According to r2SCAN+rVV10 on rescaled rev-vdW-DF2 geometries, one ruthenium atom incorporated substitutionally on the silicon sublattice of TiSi2 (C54 phase) 0.5 Å below the Si/Ti-terminated (131) surface (cell edges a₀ < b₀ < c₀, Ru sits off the site in the optimized structure) (remark: the same calculation in rev-vdW-DF2 missed its lab check on pure metals; a host atom moved far off its site) has an E_sub (Ru replacing Si, solid Ru and Si as references) of 0.26 eV and an E_seg (vs. equivalent site 4.6 Å deep, negative when this site is preferred) of -1.18 eV.